When Y₄Sb₂AsTe [P2/m, monoclinic] is calculated with r2SCAN+rVV10, the elastic constant (C44) is 61.1 GPa, the elastic constant (C55) is 61.1 GPa, the elastic constant (C66) is 46.9 GPa, the elastic constant (C15) is -21.2 GPa, the elastic constant (C25) is 21.4 GPa and the elastic constant (C35) is 0.8 GPa.